Computed values

WC-type MoP, zinc dopant on a molybdenum site, substitution level 1/27 / PBEsol / substitution energy E_sub 3.05 eV
tetragonal Pd₅SbTi (P4/mmm), lead dopant on an antimony site, substitution level 1/4 / r2SCAN / substitution energy E_sub 0.40 eV
tetragonal CSi₂ (I4₁/amd), nitrogen dopant on a carbon site, substitution level 1/10 / HSE06 / substitution energy E_sub 0.37 eV
MgNi2SbO6 (R3), Cd substituting for Ni (site 2 of 2), 1 in 8 / BEEF-vdW (remark: doubtful: it includes the strain energy of another functional's geometry) / substitution energy E_sub -0.03 eV
Ta2N (P-31m), Cd substituting for Ta, 1 in 18 / PET-MAD-S 1.6 (machine-learned potential) / substitution energy E_sub 3.08 eV
orthorhombic MoP₂ (Cmc2₁), indium dopant on a molybdenum site, substitution level 1/12 / PBEsol / substitution energy E_sub 4.56 eV
GaI2 (C2), Br substituting for I (site 2 of 2), 1 in 16 / r2SCAN / substitution energy E_sub -0.45 eV
rhombohedral S₃Ti₂ (R3̄), chlorine dopant on a sulfur site, substitution level 1/18 / r2SCAN / substitution energy E_sub 0.05 eV
tetragonal Co₃MoSi₅ (I4̄m2), iridium dopant on a cobalt site (next to 8 Si), substitution level 1/12 / N12 / substitution energy E_sub 0.15 eV
monoclinic AgAuK₂O₄ (Pm), copper dopant on a silver site, substitution level 1/4 / rMS-RPBEl (remark: doubtful: it includes the strain energy of another functional's geometry) / substitution energy E_sub -1.06 eV
cubic Ca₇Sr (Fm3̄m), sodium dopant on a strontium site, substitution level 1/4 / r2SCAN / substitution energy E_sub 0.17 eV
Zr3IrNi2Zn3 (P-62m), Mn substituting for Ni, 1 in 6 / PET-OMat-S (machine-learned potential) / substitution energy E_sub 1.16 eV
hexagonal Al₉Ni₂Sr (P6/mmm), copper dopant on a nickel site, substitution level 1/12 / HSE06 / substitution energy E_sub 1.86 eV
tetragonal AgGa₂Se₄ (I4̄), germanium dopant on a gallium site (site 1 of 2), substitution level 1/10 / r2SCAN (remark: doubtful: it relaxed to a cell whose proportions differ from the given one's by over 8%) / substitution energy E_sub 0.21 eV
tetragonal AgIn₅S₄Se₄ (P4̄2m), phosphorus dopant on a selenium site, substitution level 1/8 / r2SCAN+D3(BJ)-ATM (remark: doubtful: it includes the strain energy of another functional's geometry) / substitution energy E_sub 1.73 eV
Pd5Cu5B2 (F-43m), Ga substituting for B, 1 in 4 / rMS-RPBEl (remark: doubtful: it includes the strain energy of another functional's geometry) / substitution energy E_sub 0.07 eV
triclinic Al₂AsP (P1), sulfur dopant on an arsenic site (site 4 of 4), substitution level 1/8 / r2SCAN / substitution energy E_sub 0.43 eV
tetragonal Co₂Ge₂U (I4/mmm), manganese dopant on a cobalt site, substitution level 1/10 / PBEsol (remark: doubtful) / substitution energy E_sub 0.32 eV
monoclinic Ni₃Pt₅Si₈ (Pm), ruthenium dopant on a nickel site (site 1 of 3), substitution level 1/6 / r2SCAN / substitution energy E_sub -0.64 eV
orthorhombic In₂MgRu (Cmcm), iron dopant on a ruthenium site, substitution level 1/6 / r2SCAN+rVV10 / substitution energy E_sub 0.82 eV
monoclinic GeO₈S₂ (C2/m), chlorine dopant on an oxygen site (site 3 of 3), substitution level 1/24 / BLYP+D3 (remark: doubtful: it includes the strain energy of another functional's geometry) / substitution energy E_sub 1.82 eV
trigonal AlB₂P₃ (P3m1), silicon dopant on a phosphorus site (site 4 of 6), substitution level 1/18 / MS2 (remark: doubtful: it includes the strain energy of another functional's geometry) / substitution energy E_sub 2.08 eV
shortite C₃Ca₂Na₂O₉, boron dopant on a carbon site (site 1 of 2), substitution level 1/6 / MS0 (remark: doubtful: it includes the strain energy of another functional's geometry) / substitution energy E_sub -0.84 eV
monoclinic Si₅Ta₄V₂ (C2/c), germanium dopant on a silicon site (next to 3 Si, 5 Ta and 2 V), substitution level 1/20 / LDA (remark: doubtful: it includes the strain energy of another functional's geometry) / substitution energy E_sub 0.62 eV